{"formula": "the 180° domain wall on (110) in polar orthorhombic (Pca21) ZrO2", "case": "a twin that exchanges a and b, by the operation (b,a,-c)", "xc": "r2SCAN", "remark": "not checked against measurements", "wall energy [mJ/m²]": 473.4, "barrier for the whole wall to move one step (with oxygen staying in its cation tetrahedron) [mJ/m²]": 48.0, "change in polarization across the wall (with oxygen staying in its cation tetrahedron) [μC/cm²]": 103.1}